Computed values

## BuOH adsorbed on amorphous SiO2 with 4.1 Si-CH3 per nm², coverage 0.69 per nm², intact
r²SCAN+rVV10 results
remark: one small patch, and a learned potential made the glass
surface preparation energy (distortion to the adsorption geometry): 0.02 eV
energy cost of distorting the adsorbate from its free geometry to its adsorbed geometry: 0.01 eV
interaction energy of the strained adsorbate and surface in the distortion/interaction analysis: -0.63 eV
adsorption energy contribution from nonlocal vdW correlation: -0.39 eV

## HfI4 adsorbed on H-terminated Si(100)-(2×1) with one H per dimer atom, molecular adsorption, coverage 0.85 nm⁻²
r²SCAN+rVV10 results
surface preparation energy (distortion to the adsorption geometry): 0.01 eV
energy cost of distorting the adsorbate from its free geometry to its adsorbed geometry: 0.01 eV
interaction energy of the strained adsorbate and surface in the distortion/interaction analysis: -0.48 eV
adsorption energy contribution from nonlocal vdW correlation: -0.40 eV
change in zero-point energy upon adsorption: 0.01 eV
highest harmonic ν̃ of the adsorbate: 217 cm⁻¹